Task: estimate the LDA result for CrRhTe (Cmcm) (at 4 GPa).
Answer: computed VBM–CBM gap 0.00 eV

Q: What does LDA give for ScLiNaSbS4 (P2/m, #10)?
A: The computed VBM–CBM gap is 1.22 eV.

Q: What does r2SCANh give for ordered PbSnSe0.5Te0.75S0.75 (Pm, #6) (remark: doubtful)?
A: The computed VBM–CBM gap is 0.37 eV.

Q: What does HISS give for Al2PtCo (R3, #146)?
A: The computed VBM–CBM gap is 0.00 eV.

Q: What does PBEsol give for Mo2TaCN2 (P3m1, #156)?
A: The computed VBM–CBM gap is 0.00 eV.

Task: estimate the vdW-DF-cx+U result for VTiSc2O6 (R3, #146) (remark: not the ground state).
Answer: computed VBM–CBM gap 1.28 eV

Q: What does SCAN give for BiScIn (P4/nmm, #129) (on the lattice of MgScBi)?
A: The computed VBM–CBM gap is 0.00 eV.

Task: estimate the GAM result for ordered Zn0.5Cd0.5S0.5Se0.25Te0.25 (Ama2, #40).
Answer: computed VBM–CBM gap 0.30 eV

Q: What does HSE12 give for SrMg5Se6 (C2/m)?
A: The computed VBM–CBM gap is 3.38 eV.

Q: What does AM05 give for Heusler GaCo2Ti?
A: The computed VBM–CBM gap is 0.00 eV.

Task: estimate the r2SCAN result for Sn5RuU (P4/mmm, #123).
Answer: computed VBM–CBM gap 0.00 eV

Task: estimate the r2SCAN+SOC result for HfWTe4 (Cm, #8) (on the lattice of WVTe4).
Answer: computed VBM–CBM gap 0.00 eV